Simulation summary

r²SCAN+rVV10 gives a sheet of SnPtS2Se2 (space group C2/m) (2 layers) an ionisation energy of 5.99 eV.

PBE+D3(BJ) gives an isolated sheet of MoSeS (space group C2/m, #12) (2-layer stack) an ionisation energy of 5.19 eV.

HSE06@PBE predicts that a (11-20)-oriented surface of ordered Mg0.5Zn0.5O (space group R-3m, #166) (film thickness 5.9 Å) has an ionisation energy of 6.21 eV.

PBE+D3 gives an isolated sheet of BiSbSeTe2 (space group R3m, #160) (1 ML) (remark: doubtful) an ionisation energy of 5.02 eV.